- Li₄Cu₃CrO₈ (R3̄m): r2SCAN hole effective mass in the ab plane 1.9 m_e
- La₂Ag₃Zn₄In (P4̄m2): r2SCAN heat of formation -0.31 eV per atom
- CaLaIr₂Zn (Imm2): r2SCAN unscreened Drude ħω_p 3.37 eV, minimum unscreened plasma energy over polarizations 2.98 eV, lowest plasmon energy ħω_pl 12.18 eV, total solar absorptance of an opaque surface 49 %, luminous transmittance T_lum for a 10 nm thin film 30 %, spectral width of the hyperbolic regime 0.00 eV
- ordered Hg₀.₅Cd₀.₅S (Pmn2₁): r²SCAN+rVV10 shifted to the HSE06 gap theoretical absorption threshold measured from the band-gap energy 0.06 eV, direct absorption onset at α = 10 μm⁻¹ 2.59 eV, direct-transition absorption coefficient α(589 nm) 7.5 per μm, η_max of an ideal 0.5 μm thick solar cell (direct transitions only) 31.3 %